USn in R-3m, +2.4% uniaxial strain along [0001] by DFT (PBEsol) → near-Fermi-level density of states (DOS, window half-width ≈ 0.2 eV) 2.170 states/eV per atom, average Fermi velocity 2.390 10⁵ m/s, spin polarization around the Fermi energy 54.47 %, largest on-site spin moment 1.788 μ_B, applied uniaxial stress (σ > 0 for tension) 4.261 GPa
Ta<sub>3</sub>Ni<sub>4</sub> in I4/mmm, tetragonal, uniaxial strain ε = +2% along [100] by LDA (VWN) → near-Fermi-level density of states (DOS, window half-width ≈ 0.2 eV) 0.537 states/eV per atom
SrLaZn<sub>2</sub>Si<sub>2</sub> in P-3m1, trigonal by DFT (r2SCAN) → near-Fermi-level density of states (DOS, window half-width ≈ 0.2 eV) 0.370 states/eV per atom
CaPd5AlGa in I4mm by SCAN → near-Fermi-level density of states (DOS, window half-width ≈ 0.2 eV) 0.346 states/eV per atom
TaHf<sub>7</sub> in I4/mmm, tetragonal, in the unit cell of TaNb<sub>7</sub> by hybrid DFT (HSE06) → near-Fermi-level density of states (DOS, window half-width ≈ 0.2 eV) 1.096 states/eV per atom
GaCoF6 in R-3 by r2SCAN+rVV10 (remark: doubtful: the run may have ended in a false, metastable or unconverged electronic or spin state) → near-Fermi-level density of states (DOS, window half-width ≈ 0.2 eV) 0.646 states/eV per atom, spin polarization around the Fermi energy -100 %
V<sub>5</sub>Ge in P-62m, hexagonal by hybrid DFT (HSE06) → near-Fermi-level density of states (DOS, window half-width ≈ 0.2 eV) 0.709 states/eV per atom
WSbBi in I4/mmm, tetragonal by rev-vdW-DF2 → near-Fermi-level density of states (DOS, window half-width ≈ 0.2 eV) 0.491 states/eV per atom
MnFe<sub>2</sub> in Fmmm, orthorhombic, biaxial ε<sub>∥</sub> = +1.6%, (001) plane by DFT (r2SCAN) → near-Fermi-level density of states (DOS, window half-width ≈ 0.2 eV) 0.814 states/eV per atom, average Fermi velocity 3.478 10⁵ m/s, spin polarization around the Fermi energy 48.36 %, largest on-site spin moment 2.432 μ_B
LaLuPBi in R3m, rhombohedral by rSCAN → near-Fermi-level density of states (DOS, window half-width ≈ 0.2 eV) 0.164 states/eV per atom, average Fermi velocity 5.491 10⁵ m/s
MgTiRh<sub>4</sub>Zn<sub>2</sub> in P4/mmm, tetragonal by DFT (r2SCAN) → near-Fermi-level density of states (DOS, window half-width ≈ 0.2 eV) 0.354 states/eV per atom
RhNiAgIn<sub>3</sub> in Amm2, orthorhombic, +2% (001) biaxial strain, out-of-plane dimension fixed by DFT (r2SCAN) → near-Fermi-level density of states (DOS, window half-width ≈ 0.2 eV) 0.428 states/eV per atom, average in-plane stress (tensile positive) 4.968 GPa
Ir<sub>2</sub>Pt in P-3m1, trigonal by WC → near-Fermi-level density of states (DOS, window half-width ≈ 0.2 eV) 1.135 states/eV per atom, average Fermi velocity 4.879 10⁵ m/s
CoCu<sub>8</sub> in I4/mmm, tetragonal by hybrid DFT (HSE06) → near-Fermi-level density of states (DOS, window half-width ≈ 0.2 eV) 0.250 states/eV per atom, spin polarization around the Fermi energy -6.69 %, largest on-site spin moment 1.958 μ_B
La<sub>5</sub>Si<sub>4</sub> in C2/m, monoclinic by HISS → near-Fermi-level density of states (DOS, window half-width ≈ 0.2 eV) 0.562 states/eV per atom
Mn<sub>3</sub>Ir in I4/mmm, tetragonal by DFT (r2SCAN) (remark: doubtful) → near-Fermi-level density of states (DOS, window half-width ≈ 0.2 eV) 0.638 states/eV per atom, spin polarization around the Fermi energy 26.22 %, largest on-site spin moment 3.006 μ_B; vs lab value: Mn3Ir (L12 (AuCu3 type), Pm-3m): ordered moment 2.6 μB (for Mn)
Cr<sub>8</sub>Ir in I4/mmm, tetragonal, uniaxial strain ε = +3% along [001] by rSCAN → near-Fermi-level density of states (DOS, window half-width ≈ 0.2 eV) 0.971 states/eV per atom
1T-silicon ditelluride in P-3m1, trigonal, uniaxial strain ε = -3% along [11-20] by HISS (remark: doubtful: the k-mesh, or the interpolation on it, may be too coarse) → near-Fermi-level density of states (DOS, window half-width ≈ 0.2 eV) 0.275 states/eV per atom, average Fermi velocity 5.951 10⁵ m/s
BaCoZnAl in R3m, rhombohedral, +4.5% (11-20) biaxial strain, out-of-plane dimension fixed by DFT (PBEsol) → near-Fermi-level density of states (DOS, window half-width ≈ 0.2 eV) 0.831 states/eV per atom, average Fermi velocity 3.086 10⁵ m/s, strain energy E<sub>s</sub> 32.47 meV atom⁻¹, average in-plane stress (tensile positive) 4.771 GPa
B2 TiPt in Pm-3m, cubic by WC → near-Fermi-level density of states (DOS, window half-width ≈ 0.2 eV) 1.396 states/eV per atom, average Fermi velocity 3.962 10⁵ m/s
CrRh<sub>6</sub>Ru in P4/mmm, tetragonal by DFT (PBEsol) → near-Fermi-level density of states (DOS, window half-width ≈ 0.2 eV) 1.127 states/eV per atom, spin polarization around the Fermi energy 12.42 %, shear modulus (VRH average) 180.6 GPa, E<sub>VRH</sub> 447.0 GPa, C<sub>11</sub> 465.2 GPa, C<sub>12</sub> 196.9 GPa
Hf<sub>8</sub>Zn in I4/mmm, tetragonal, at 1 GPa by DFT (PBEsol) → near-Fermi-level density of states (DOS, window half-width ≈ 0.2 eV) 1.023 states/eV per atom
W<sub>2</sub>Pt<sub>4</sub>Ni<sub>3</sub> in C2/m, monoclinic, uniaxial strain ε = -1.2% along [100] by HISS → near-Fermi-level density of states (DOS, window half-width ≈ 0.2 eV) 0.334 states/eV per atom
Sc3O in P6322 by DFT (PBEsol) → near-Fermi-level density of states (DOS, window half-width ≈ 0.2 eV) 1.413 states/eV per atom